First-principles data

compound, theory, energy from the start [eV]
"Si: silicon with 1 As and 1 Sb added, and 3 Si removed, in charge state −1, structure 6b2731", PBEsol, -0.83
"HfO2: monoclinic HfO2 with 2 N and 1 O added, structure 61abc1", DFT-r2SCAN, -4.18